Simulation summary

formula & system & functional & remark & site-projected s spin magnetisation (PAW sphere) [electrons] & p contribution to the atom's net spin in its projector augmented-wave (PAW) sphere [electrons] & d contribution to the atomic spin moment inside the PAW sphere [electrons] \\
\hline
reduced-density amorphous InGaZnO$_4$ (ρ = 5.53 g cm⁻³) & Zn atom (neighbours O at 1.94, 2.15 and 2.26 Å; H at 1.62 Å; nearest metal Zn at 2.80 Å; 1.34 Å from the defect) at an O vacancy holding one H (charge 0; as H on metal; the missing O was bonded to 1 In and 2 Zn; nearest metals Zn at 1.3 Å, Zn at 2.1 Å, In at 2.1 Å, Ga at 3.1 Å and Zn at 3.7 Å) & HSE06 on r²SCAN geometries & a learned potential made the glass; it may ionize in a larger cell; this form is never the stable one in HSE06 & 0.018 & 0.030 & 0.013 \\